Computed values

r²SCAN+rVV10 gives calcium-doped Hf₀.₅Zr₀.₅O₂ in the polar Pca2_1 phase, Ca on 6.25% of cation sites with compensating V_O on 3.12% of O sites ((001) layer under equibiaxial strain of -2%, one Hf₁₅Zr₁₅Ca₂O₆₂ special quasi-random cell, domain-wall-free switching through Pbcm with oxygen displaced across the cation layers) an average volume per cation in the transition-state structure of 32.75 Å³ and a theoretical bandgap (at the transition state) of 3.61 eV.
r2SCAN predicts that a Ga atom (with a share of the trapped electrons; neighbours O at 1.83, 1.85 and 1.88 Å; nearest metal Zn at 2.70 Å; 1.62 Å from the defect) at an O vacancy (charge 0; the missing O was bonded to 1 Ga and 2 Zn; nearest metals Zn at 1.6 Å, Zn at 1.6 Å, Ga at 1.6 Å, Zn at 3.3 Å and Zn at 3.4 Å) in a-GaZnO (Ga:Zn = 1:2) (remark: not checked against measurements; a learned potential made the glass; with the core hole its sign may differ) has an initial-state Ga 1s core-level binding energy shift relative to the Ga average in the defect-free film of -0.11 eV and a defect-induced initial-state shift in the Ga 1s binding energy of the same atom of 0.66 eV.
transition-state theory on r²SCAN+rVV10 gives the reaction Bi(CH3)3(g) → Bi(CH3)2* + CH3* (dissociative adsorption) at the two atoms of one dimer (bare As and bare As) on bare GaAs (001) slab with a c(4×4)β surface reconstruction (central member of a block of dimers, supercell area 1.28 nm²) (remark: this method missed its lab check on barriers) a base-10 logarithm of the per-site rate (s⁻¹, per free site) of barrier crossing from the gas at 1 Torr and 400 °C of -9.5, a base-10 logarithm of the per-site rate (s⁻¹, per free site) of barrier crossing from the gas at 1 Torr and 550 °C of -7.3, a base-10 logarithm of the per-site rate (s⁻¹, per free site) of barrier crossing from the gas at 1 Torr and 700 °C of -5.8, a log10 of the rate coefficient in s⁻¹ for crossing the barrier out of the adsorbed state at 400 °C of -1.0, a log10 of the rate coefficient in s⁻¹ for crossing the barrier out of the adsorbed state at 550 °C of 1.6 and a log10 of the rate coefficient in s⁻¹ for crossing the barrier out of the adsorbed state at 700 °C of 3.4.
r2SCAN predicts that an O atom (bonded to 4 In; to 4 In and 1 Ga without the defect; 3.59 Å from the defect) at interstitial H (charge +1; as a hydroxyl; nearest metals In at 2.5 Å, In at 2.5 Å, In at 2.6 Å, In at 2.9 Å and Ga at 3.0 Å) in a-InGaO (In:Ga = 2:1) (remark: not checked against measurements; a learned potential made the glass; without the cell's charged background, about 0.2 eV higher per unit of positive charge; with the core hole its sign may differ) has an initial-state O 1s core-level binding energy shift relative to the O average in the defect-free film of -0.41 eV and a defect-induced initial-state shift in the O 1s binding energy of the same atom of 0.02 eV.
HSE06//r²SCAN+rVV10 predicts that the reaction N(surface) + 3/2 Br2(g) → 3 Br(surface) + 1/2 N2(g) on formerly bare GaN(101̄0) after exchanging 1.0 N per nm² for Br at 3 Br per N (0.99 nm^2 surface supercell) (remark: not checked against measurements) has a mean energy change of the reaction on going from zero to this coverage of -4.78 eV.
r²SCAN + T-matrix gives an In atom occupying a Si lattice site in beta-silicon nitride (q = -3, In displaced from the lattice site on relaxation, similar to a vacancy–interstitial complex) (remark: not checked against measurements; the defect's scattering is probably a little low; a charged defect's resonance can depend on the cell's size; this method makes the pure crystal's conductivity far too high) a lowest phonon resonance frequency (sharp or broad resonance) in the scattering phase shifts of 2.7 THz.
DD-RSH-CAM gives a Re atom occupying a Sr lattice site in cubic strontium titanate (remark: an unsure finite-size correction) a full width at half maximum of the emission band at 300 K for electron capture at charge +5 of 0.77 eV.
RPBE-D3(0) on r²SCAN+rVV10 geometries predicts that single P atom on free-standing 1H-WS₂ (monolayer), two S vacancies, one per face, at the shortest possible distance (remark: r2SCAN+rVV10 missed the one such barrier measured; bonds of the sheet break open; partly strain, at r2SCAN+rVV10's lattice constant) has an energy of the membrane-crossing transition state relative to the separated atom and sheet of -1.71 eV and a TS energy for passing through the layer relative to the pristine-layer adatom of -1.00 eV.
HSE06 predicts that migration of the Al interstitial in cubic yttrium oxide (Ia3̄) (path: the lowest for long-range travel, charge +1) (remark: not checked against measurements) has an activation barrier for hopping of 0.88 eV.
RPBE gives B_i at the Σ3 (112)[11̄0] symmetric tilt GB of fluorite-structured CoSi₂ (1 solute atom per 1.04 nm²) (remark: not checked against measurements; it's nearly two separate defects in one place; the fracture surfaces are metastable) a Rice-Wang ΔW_sep per solute, most favorable free-surface site on either side of the fracture (< 0 embrittling) of -1.02 eV.
r²SCAN molecular dynamics predicts that one impact of a neutral 25 eV Xe atom on pristine W(110) (impact along the surface normal, target point offset 0.1 Å from the highest W, initial lateral distances 0.10 Å to top W and 1.48 Å to subsurface W (2.1 Å deep), substrate temperature 0 K, depths referenced to the highest host atom, positive inward) (remark: one trajectory, not a mean) has a net potential-energy increase ΔEp after 1.3 fs of -0.05 eV, a net potential-energy increase ΔEp after 11.6 fs of -0.07 eV, a net potential-energy increase ΔEp after 22.3 fs of -0.06 eV, a net potential-energy increase ΔEp after 33 fs of 0.35 eV, a net potential-energy increase ΔEp after 44.1 fs of 5.28 eV and a net potential-energy increase ΔEp after 54.9 fs of 16.15 eV.
LAK on r²SCAN geometries gives an In atom (bonded to 5 O; 3.13 Å from the defect) at an O vacancy holding one H (charge -1; as H on metal; the missing O was bonded to 1 In and 3 Zn; nearest metals Zn at 1.9 Å, Zn at 2.0 Å, Zn at 2.1 Å, In at 2.2 Å and Zn at 3.1 Å) in amorphous In-Zn oxide (In:Zn = 1:3) (remark: such values missed their lab check, which had only other elements; a learned potential made the glass; it may ionize in a larger cell; metals trap two of the electrons, and in HSE06 such forms are almost never as stable as charge +1) a ¹¹⁵In NMR quadrupolar coupling parameter C_Q of 246 MHz.
RPBE//r²SCAN+rVV10 gives the reaction Mg-O-H* + SiH3(NiPr2) → Mg-O-SiH3* + HNiPr2 (next cycle's ligand exchange; following O-H* + MgCp2 → O-Mg(C5H5)* + CpH and then O-Mg(C5H5)* + H2O → O-Mg(OH)* + CpH; the grafted Mg is bonded to two O and one OH of the surface) on α-cristobalite SiO2(101) with 4.9 single silanols per nm² (1.63 nm² cell) (remark: r2SCAN+rVV10 missed its lab check on barriers; a higher saddle may lie on the way; the reference surface relaxed to a lower form; the starting fragment isn't quite the equation's; the surface rearranged as it relaxed) an activation energy from the adsorbed state of 0.51 eV, an ETS relative to the separated reactants of 0.50 eV and a barrier for the reverse step from an intermediate of 0.23 eV.
r²SCAN-D4//ωB97X-D3(BJ) gives the entrance-channel complex of the gas-phase RhF₆ + CH₃OH → Rh(CH₃O)F₅ + HF protolysis (2S + 1 = 4) (remark: not checked against measurements) a H_rel (298 K, separated reactants as zero) of -68.7 kJ mol⁻¹.
r²SCAN+rVV10 predicts that a C atom (bonded to H, 2 C and Co, and to Ni of the surface) of intact adsorbed CoCp2 on clean NiSi(010) (Pnma setting, b the shortest axis) (at a coverage of 0.89/nm²) (remark: the thin slab distorts; the surface is metastable, as it has a lower form; partly dissociated, with a bond stretched by over 18%; a bond of the surface opens) has an interatomic distance between bonded C and H atoms of 1.15 Å, a minimum bond distance r_min(C–C) of 1.40 Å, a longest C-C bond distance of 1.50 Å, an interatomic distance between bonded C and Co atoms of 2.12 Å, an adsorbate–surface C–Ni bond length of 2.27 Å and a height above the topmost non-hydrogen atom of the adsorbate-free surface of 1.8 Å.
r²SCAN molecular dynamics gives a recoiling O atom in HfO2 (monoclinic baddeleyite structure, axes a < b < c, β = 99°, bonded to 4 Hf, 192-atom cell at 0 K, kicked about 3° off [100], 61° from pointing at a bonded neighbour, on a line that passes 1.1 Å from the O atom 2.8 Å ahead, one trajectory after a recoil of 42.8 eV) an E_pot(t = 314.52 fs) − E_pot(perfect crystal) of 19.35 eV and an E_pot(t = 468.27 fs) − E_pot(perfect crystal) of 14.96 eV.